Simulation summary

- C8H24In2N2 (P2_1/c), using the C8H24Al2N2 cell parameters: r2SCAN+D4 calculated bandgap energy 4.61 eV
- Pd3Cu7 intermetallic (C2/m), uniaxial strain ∥ [001]: +2.4%, transverse dimensions constant: hybrid DFT (HSE06) calculated bandgap energy 0.00 eV
- cadmium carbodiimide (P2_1/c), using the HgCN2 cell parameters: revM11 calculated bandgap energy 8.67 eV
- titanium palladium germanide TiPdGe (P-62m), +2% uniaxial strain parallel to [1-100]: DFT (r2SCAN) calculated bandgap energy 0.00 eV